{"compound": "tetragonal Y4PdZn3", "space_group": "No. 123", "method": "r²SCAN", "g(EF) [per eV per atom]": 0.74}
{"compound": "orthorhombic LaTa4N6", "space_group": "No. 63", "method": "r²SCAN", "g(EF) [per eV per atom]": 0.19}
{"compound": "orthorhombic SrInAl", "space_group": "No. 62", "method": "r²SCAN", "g(EF) [per eV per atom]": 0.21}
{"compound": "Y2Pd9Sb3", "space_group": "C2/c", "method": "r²SCAN", "g(EF) [per eV per atom]": 0.38}
{"compound": "orthorhombic ThCu6", "space_group": "No. 62", "method": "r²SCAN", "g(EF) [per eV per atom]": 0.44}
{"compound": "tetragonal Zr2Ti5Co2Pd", "space_group": "No. 127", "method": "r²SCAN", "g(EF) [per eV per atom]": 1.06}
{"compound": "Sr2TiPd3As4", "space_group": "P-4m2", "method": "r²SCAN", "g(EF) [per eV per atom]": 0.35}
{"compound": "monoclinic TiV6Mn2", "space_group": "No. 12", "method": "r²SCAN", "g(EF) [per eV per atom]": 0.92}
{"compound": "tetragonal HfZrPd4Zn2", "space_group": "No. 123", "method": "r²SCAN", "g(EF) [per eV per atom]": 0.54}
{"compound": "PrRhIn5", "space_group": "P4/mmm", "method": "r²SCAN", "g(EF) [per eV per atom]": 0.26}
{"compound": "zinc-blende CoN", "method": "r²SCAN", "g(EF) [per eV per atom]": 0.47}
{"compound": "orthorhombic TiPt2Zn", "space_group": "No. 59", "method": "r²SCAN", "g(EF) [per eV per atom]": 0.35}
{"compound": "tetragonal TiNb2Ga2", "space_group": "No. 127", "method": "r²SCAN", "g(EF) [per eV per atom]": 0.73}
{"compound": "trigonal ThNiSiH", "space_group": "No. 156", "method": "r²SCAN", "g(EF) [per eV per atom]": 0.42}
{"compound": "Ag2TeS", "space_group": "C2", "method": "r²SCAN", "g(EF) [per eV per atom]": 0.34}
{"compound": "hexagonal URu3B2", "space_group": "No. 191", "method": "r²SCAN", "g(EF) [per eV per atom]": 0.54}
{"compound": "tetragonal Sr2Pd4GaSn3", "space_group": "No. 115", "method": "r²SCAN", "g(EF) [per eV per atom]": 0.51}
{"compound": "rhombohedral Rb3U3TiS8", "space_group": "No. 166", "method": "r2SCAN+rVV10", "g(EF) [per eV per atom]": 0.29}
{"compound": "cubic Mg5Pt10Si16", "space_group": "No. 216", "method": "r²SCAN", "g(EF) [per eV per atom]": 0.17}
{"compound": "SrIrV2O8", "space_group": "P-3m1", "method": "r²SCAN", "g(EF) [per eV per atom]": 0.32}
{"compound": "orthorhombic Sc3Sb2", "space_group": "No. 62", "method": "r²SCAN", "g(EF) [per eV per atom]": 0.68}
{"compound": "orthorhombic MgIrSb", "space_group": "No. 62", "method": "r²SCAN", "g(EF) [per eV per atom]": 0.39}
{"compound": "tetragonal La2BiNF", "space_group": "No. 119", "method": "r²SCAN", "g(EF) [per eV per atom]": 0.17}
{"compound": "Ca7Sn6", "space_group": "Pnma", "method": "r²SCAN", "g(EF) [per eV per atom]": 0.50}